Within r²SCAN, Co_{Ir} in Ti6IrBi (space group No. 200) (1-in-4 replacement) is found to have a substitutional energy of 2.36 eV.

Cd substituting for Sc in SrSc2O4 (space group Fd-3m) (1 in 8) was studied in r²SCAN, where its substitutional energy equals 8.13 eV.

Cu_{Cd} (site 3 of 3) in MgCd5S6 (space group No. 146) (1-in-20 replacement) was studied in HSE, where its substitutional energy equals 1.84 eV.

Within SevenNet-l3i5 (machine-learned potential), Cl substituting for N in zinc-blende GaN (space group F-43m) (1 in 16) is found to have a substitutional energy of 2.16 eV.

Within SCAN+rVV10, Sb substituting for W (site 2 of 3) in TaW3N4 (space group Pmm2) (1 in 12) (remark: doubtful: it includes the strain energy of another functional's geometry) is found to have a substitutional energy of 3.18 eV.

Within WC, Li_{Zn} in Rb2ZnGeSe4 (space group No. 121) (1-in-4 replacement) (remark: doubtful: it includes the strain energy of another functional's geometry) is found to have a substitutional energy of 0.03 eV.

Zn_{Ga} in LaRhPdGa2 (space group No. 119) (1-in-10 replacement) was studied in r²SCAN, where its substitutional energy equals 0.61 eV.

In_{Ge} (4-fold site) in La2Zn4SnGe3 (space group No. 21) (1-in-9 replacement) was studied in PET-MAD-S 1.6 (machine-learned potential), where its substitutional energy equals -0.19 eV.

Ga_{Si} in β-strontium orthosilicate (space group No. 14) (1-in-4 replacement) was studied in optPBE-vdW (remark: doubtful: it includes the strain energy of another functional's geometry), where its substitutional energy equals 5.67 eV.

Hg_{Ga} in Ca3Ag3Ga (space group No. 2) (1-in-4 replacement) was studied in PET-MAD-S 1.6 (machine-learned potential), where its substitutional energy equals 0.06 eV.

Within MACE-MPA-0+D3(BJ) (machine-learned potential), Se_{O} (3-fold site) in Bi12SnO20 (space group No. 197) (1-in-20 replacement) is found to have a substitutional energy of 2.31 eV.

Within HSE, Sn_{In} (site 2 of 5) in Sr2MgIn7 (space group No. 115) (1-in-28 replacement) is found to have a substitutional energy of 0.32 eV.